regular O atom near the interface of SiO2 on Si0.5Ge0.5(001) strained to Si, 0.5 Å into the amorphous SiO2 from interface 2, total charge +1, reaction: H in a bond of the channel → H on the interface's O by HSE06 + transition-state theory with a kT/h prefactor (remark: one path at one site in one model; more than one step, with one saddle converged; not checked against measurements) => log₁₀ of the forward reaction rate (s⁻¹) including zero-point energy at 125 °C -3.7, log₁₀ of the forward reaction rate (s⁻¹) including zero-point energy at 400 °C 3.3, common logarithm of the zero-point-corrected back-reaction rate in s⁻¹ at 125 °C 0.5, common logarithm of the zero-point-corrected back-reaction rate in s⁻¹ at 400 °C 5.8
Si DB with Si_2O backbonding near the HfO2/Si(001) interface, 0.4 Å into the Si from interface 1, the upper (001) face of Si against HfO2, total charge -1, reaction: Si-H → H in one of that atom's back bonds by r²SCAN + transition-state theory with a kT/h prefactor (remark: one path at one site in one model; a carrier stays in the bands, so the reacting atoms have another charge; the same calculation in HSE06 missed its lab check) => log₁₀ of the forward reaction rate (s⁻¹) including zero-point energy at 125 °C -9.7, log₁₀ of the forward reaction rate (s⁻¹) including zero-point energy at 400 °C -0.2